optB88-vdW//rev-vdW-DF2 gives the reaction IrCp(CO)* → Ir(Cp)* + CO* on Al/Ir-terminated IrAl(110) (remark: the same calculation in rev-vdW-DF2 missed its lab check) an activation barrier from the adsorbed reactant of 0.12 eV.

r2SCAN predicts that β-Ga2O3 (C2/m) with F on 5.56% of the O sites (3.2×10²¹ cm⁻³) (periodic array of neutral dopants, site beside 3 Ga (1 of them tetrahedral), at the undoped r2SCAN lattice, site symmetry m, no spin-orbit coupling) (remark: the same calculation in HSE06 missed its lab check; another form is close in energy, and other methods may prefer it) has a rise of the absorption edge (undoped host with as many electrons in rigid bands) of 1.910 eV, an optical effective mass (undoped host with as many electrons in rigid bands) of 0.593 m_e and a unscreened plasma energy (undoped host with as many electrons in rigid bands) of 2.72 eV.

PBEsol predicts that the band of the rock of CH3 bonded to N (mixed with the rock of CH3 bonded to C; the lower in wavenumber of 2 such; 7 modes per cell) at the reacting site after the step Hf(NEtMe)4 → Hf(NEtMe)3* + NEtMe* on bare p(2x2) Si(100) slab with buckled Si–Si dimers (1.2 nm² cell) (remark: the product may have lower forms) has a harmonic wavenumber (intensity-weighted mean) of 1089 cm-1.

r2SCAN gives a Zn atom (neighbours O at 1.90, 2.03 and 2.09 Å; H at 1.60 Å; nearest metal Zn at 2.60 Å; 1.6 Å from the defect) at an O vacancy holding one H (charge -1; as H on metal; the missing O was bonded to 1 In, 1 Ga and 2 Zn; nearest metals Zn at 1.8 Å, In at 2.0 Å, Ga at 2.2 Å, Zn at 2.3 Å and In at 3.4 Å) in InGaZnO<sub>4</sub> quenched into the amorphous state at 270 K ps⁻¹ (remark: not checked against measurements; a learned potential made the glass; it may ionize in a larger cell; metals trap two of the electrons, and in HSE06 such forms are almost never as stable as charge +1; includes a lasting rearrangement of the glass; without the cell's charged background, about 0.2 eV higher per unit of positive charge; with the core hole its sign may differ) an initial-state Zn 1s binding-energy shift (relative to its element's mean in the defect-free film) of 0.38 eV and an initial-state Zn 1s binding-energy shift (relative to the same atom without the defect) of 0.34 eV.

RPBE//r2SCAN+rVV10 predicts that the etch reaction ZnCl2(s) + CH3CN(g) → ZnCl2(CH3CN)(g) of solid ZnCl<sub>2</sub> in Pna21 (remark: only r2SCAN+rVV10 has a lab check's verdict) has an overall reaction energy per atom removed of 0.09 eV.

PBEsol gives antipolar orthorhombic (Pbca) HfO2 with Co on 3.12% of the cation sites and compensating vacancies on 1.56% of the O sites (stress-free, one quasi-random Hf31CoO63 cell) (remark: not checked against measurements) a shortest edge of the pseudocubic cell of 4.987 Å, a middle edge of the pseudocubic cell of 5.054 Å and a longest edge of the pseudocubic cell of 5.212 Å.

r2SCAN with HSE06 band edges predicts that a platinum substitutional on carbon in 3C-carborundum in F-43m (remark: a charge may not be stable; such peaks were too low in GaN) has an emission peak if radiative (hole capture at charge +1) of 1.45 eV.

HSE06 gives a chlorine substitutional on tellurium in alpha-germanium(II) telluride in R3m (with the pure elements as reservoirs) (remark: not checked against measurements) a formation energy with Fermi level in mid gap of 0.02 eV, a most stable charge with Fermi level in mid gap of 1 e and a formation energy with Fermi level at valence band top (charge +1) of -0.35 eV.

r2SCAN on r2SCAN+rVV10 geometries predicts that a surface Cu atom (bonded to 9 Cu, and to F of the adsorbate; 0.1 Å above the adsorbate-free surface's top heavy atom; one of 2 alike) beside intact adsorbed AlF3 on clean Cu(111) (coverage 1.14 per nm²) has a Bader charge of Cu (ground state) of 0.10 e and a Bader charge of Cu (with the core hole, counting its charge) of 0.60 e.

HSE06-D3(BJ)//r2SCAN+rVV10 with a ωB97M-V cluster correction gives the etch step (*Ge)2(*GeCl)GeCl + NH3(g) → (*Ge)2(*GeCl)Ge(NH2) + HCl(g) (NH3 replacing Cl) on Ge(100)-(2×1), with one Cl on each dimer atom (1.28 nm² cell) (remark: not checked against measurements) an adsorption energy before reaction (negative if bound) of -0.37 eV, a reaction energy (from the separated reactants to the separated products) of 0.59 eV, a reaction energy (from the separated reactants to the adsorbed products, before desorption) of 0.42 eV and a desorption energy of the gaseous product of 0.16 eV.

r2SCAN+rVV10 predicts that polar orthorhombic (Pca21) Hf0.5Zr0.5O2 with Y on 6.25% of the cation sites and compensating vacancies on 1.56% of the O sites (clamped to the polar phase's (001) plane at -3% biaxial strain, in its own lowest orientation, one quasi-random Hf15Zr15Y2O63 cell) has a volume per cation site of 33.31 Å³ and a mean in-plane stress (positive if tensile) of -5.2 GPa.

r2SCAN gives Y3Tl5 in Cmcm (r2SCAN structure, axes b < a < c) a product ρλ of resistivity and mean free path (constant mean free path, along a) of 22.6 ×10⁻¹⁶ Ω m², a product ρλ of resistivity and mean free path (constant mean free path, along b) of 25.0 ×10⁻¹⁶ Ω m², a product ρλ of resistivity and mean free path (constant mean free path, along c) of 23.0 ×10⁻¹⁶ Ω m² and a product ρλ of resistivity and mean free path (constant mean free path, from the conductivity's mean over directions) of 23.5 ×10⁻¹⁶ Ω m².